compound & symmetry & method & remark & mixing enthalpy with respect to I4/mmm Sc2BiO2 and I4/mmm In2BiO2 [meV per atom] \\
\hline
Sc3InBi2O4 & Amm2, No. 38 & SevenNet-0 (machine-learned potential) & doubtful: the cell and its end members may not have kept one structure & -41.83 \\